Simulation summary

When the point defect H(i) in YAl3N4 (Cm, monoclinic) (atomically ordered alloy) is calculated with DFT-HSE06 (remark: a lower state may be missing; the host's gap may be too narrow), the ε(+/-) − Ev is 3.01 eV and the Ec − ε(+/-) is 0.73 eV.
We ran DFT-r2SCAN on the point defect Re(Ga) in zincblende GaAs (μ_tot(q = +1) = 1 μB, μ_tot(q = 0) = 0 μB) (remark: this method missed its lab check) and found that its ε(+/0) − Ev is 0.14 eV and its donor ionization energy (+/0) is 0.82 eV.
We ran DFT-HSE06 on B-site Zn in cubic boron arsenide (remark: may be too deep; not checked against measurements) and found that its acceptor ionization energy (0/-) is 0.39 eV and its Ec − ε(0/-) is 1.44 eV.
When the point defect Hf(W) in WO3 (P2_1/c, monoclinic) is calculated with DD-RSH-CAM (remark: spin-orbit coupling matters here, and is left out; less sure for a partly filled d or f shell), the ε(2+/+) − Ev is 1.32 eV and the Ec − ε(2+/+) is 2.57 eV.